Simulation summary

Calculations on Mg3PBr3 [Pm-3m, no. 221] with DFT (r2SCAN) yield an electron effective mass m* of 0.31 mₑ.

Calculations on AuCdGaTe3 (gold cadmium gallium telluride) [Cm, no. 8] with GAM yield a lowest optical-branch frequency at the BZ center (negative for an imaginary mode) of 18.58 cm-1.

With PET-OMAD-S (machine-learned potential), we obtain for Mg6Ga3Si2Ge [C2] a volume per atom of 19 Å³ per atom.

Calculations on NaSrP (sodium strontium phosphide) [F-43m, no. 216] with PET-MAD-S 1.6 (machine-learned potential) yield a lowest optical-branch frequency at the BZ center (negative for an imaginary mode) of 167.5 cm-1, a directionally averaged lattice thermal conductivity κ_L at 300 K of 6.061 W/mK and a direction-averaged lattice contribution to the thermal conductivity at 300 K with every element isotopically pure of 6.074 W/mK.

With HSEsol, we obtain for In2BiSb (indium bismuth antimonide) [P4mm, no. 99] a computed band gap of 0.0 eV.

Calculations on CaScB4 (calcium scandium boride) [P6/mmm, no. 191] with HSEsol+SOC yield a volume per atom of 11 Å³ per atom.

Calculations on ordered K0.5Rb0.5Au [P4/mmm, no. 123] with PET-OMAD-S (machine-learned potential) yield a volume per atom of 31 Å³ per atom.

With PBEsol+D3(BJ), we obtain for LiICl2 [P6_3/mmc, no. 194] a volume per atom of 25 Å³ per atom.

With DFT (PBEsol), we obtain for Sr2PdCuN (strontium palladium copper nitride) [P4/mmm, no. 123] (remark: doubtful) an intrinsic resistivity at 300 K of 54 μΩ cm.

Calculations on Cu2TiP2 (copper titanium phosphide) [P-3m1, no. 164] with hybrid DFT (HSE06) yield a computed band gap of 0.0 eV.

Calculations on WMoGeSi3 [Cm, no. 8] with PET-OMAD-S (machine-learned potential) yield a volume per atom of 14 Å³ per atom.

Calculations on ordered Ca0.8Ba0.2Te [I4/mmm, no. 139] with optB88-vdW yield a hole effective mass m_h* harmonically averaged over directions of 0.277 mₑ.